Simulation summary

| Formula | Symmetry | Method | Remark | Result |
|---|---|---|---|---|
| trigonal NiIrGa | P3m1 | DFT (r2SCAN) | - | modulus of the Ir atomic spin moment with SO coupling 0.15 Bohr magnetons; net spin magnetic moment including spin–orbit interaction 0.48 μB per formula unit |
| rhombohedral Pb3MgBr8 | R-3m | r2SCAN+rVV10 shifted to the HSE06 gap | - | energy at which direct absorption first reaches 1 per micrometre 3.89 eV; theoretical absorption threshold measured from the band-gap energy 0.22 eV; energy at which direct absorption first reaches 10 per micrometre 4.51 eV; α_direct at λ = 589 nm 0.00 per μm; ideal solar cell efficiency for a 0.5 μm thick absorber with direct absorption only 0.3 % |
| tetragonal Pt2AuIn | I4/mmm | DFT (r2SCAN) | - | reflectance (λ = 450 nm) 49 %; reflectance (λ = 550 nm) 57 %; reflectance (λ = 633 nm) 56 %; reflectance (λ = 650 nm) 57 % |
| MnCoAl12 | Amm2 | DFT (r2SCAN) | - | closest Co–Al contact distance 2.42 Å; closest Mn–Al contact distance 2.44 Å |
| monoclinic CoNiRh4 | C2/m | DFT (r2SCAN) | - | ρλ along the worst axis 21.7 ×10⁻¹⁶ Ω m² |
| triclinic NaMo2O2(PO4)(P2O7) | P-1 | r2SCAN+U | - | closest P–O contact distance 1.49 Å; closest Mo–O contact distance 1.67 Å; closest Na–O contact distance 2.39 Å |
| monoclinic Cu2In2Se3S | C2 | DFT (r2SCAN) | - | CBM effective mass 0.06 m0 |
| rhombohedral Li4Tb3BiS8 | R-3m | hybrid DFT (HSE06) | 4f levels left out | theoretical energy gap including spin-orbit interaction 2.62 eV |